| Formula | Symmetry | Theory | Remark | ΔH_mix relative to Mg₂BiSbN₄ (Pmn21) and Zn₂BiSbN₄ (Pmn21) [meV atom⁻¹] |
|---|---|---|---|---|
| MgZnBiSbN₄ | Pc, #7 | B3LYP | doubtful: it includes the strain energy of another functional's geometry | -0.347 |
| MgZn₃Bi₂Sb₂N₈ | P1, #1 | B3LYP | doubtful: it includes the strain energy of another functional's geometry | -0.481 |